Crystal & Symmetry & Case & Method & Remark & Result & observed \\
\hline
ordered AgAsS1.5Te0.5Se & Cm & - & PBE+rVV10L & doubtful: it includes the strain energy of another functional's geometry & E_f 0.0 eV per atom & - \\
scandium indium aluminum nitride Sc3InAl2N6 & P4mm & -0.8% (001) biaxial strain & DFT (PBE) & - & E(ε) − E(0) 1.561 meV atom⁻¹; mean in-plane stress (negative in compression) -2.930 GPa & - \\
Hf2Ge & I4/mcm & +2% biaxial strain in the (001) plane, other dimensions held & MACE-MPA-0 (machine-learned potential) & - & E(ε) − E(0) 15.50 meV atom⁻¹; mean in-plane stress (negative in compression) 6.107 GPa & - \\
intermetallic Ag3Cu3Al2 & Pm & - & PET-OMAD-S (machine-learned potential) & - & bulk modulus B0 122 GPa & - \\
Sr2ZrTiO6 & P4/mmm & P4/mmm order with 33% unlike pairs & DFT (PBEsol) & - & ΔE relative to the Fm-3m configuration 22.83 meV atom⁻¹ & - \\
titanium aluminum nitride TiAl3N4 & P-43m & - & SevenNet-l3i5 (machine-learned potential) & - & GH 71.37 GPa; isotropic Young's modulus in the Voigt–Reuss–Hill (VRH) scheme 185.3 GPa; elastic stiffness c11 210.0 GPa; elastic stiffness c12 124.8 GPa; elastic stiffness c44 100.8 GPa; Poisson's ratio νH in the Hill approximation 0.298 & - \\
K2SbNbO6 & Pmm2 & - & DFT-LDA & doubtful & hole effective mass mh* harmonically averaged over directions 1.221 mₑ & - \\
wurtzite magnesium telluride & P6_3mc & biaxially strained by -3.6% in the (0001) plane, cell otherwise fixed & HSEsol & - & calculated Eg 3.4 eV & unstrained MgTe (β, wurtzite, P63mc): band gap 3.49 eV (direct) \\